First-principles data

We ran HSE on the Ca-La pair (Ca(Hf)–La(Hf)) in monoclinic HfO2 [P21/c, #14] and found that its net spin moment at charge -3 is 0 Bohr magnetons.